{"formula": "Y_Hf at the (011) twin boundary in monoclinic HfO₂", "case": "charge state -1, one solute atom per 1.13 nm²", "xc": "HSE06", "remark": "not checked against measurements; no finite-size charge correction; the two grains differ in potential", "energy change on moving the solute from a substitutional site in bulk HfO₂ to the most stable segregation site [eV]": -0.94}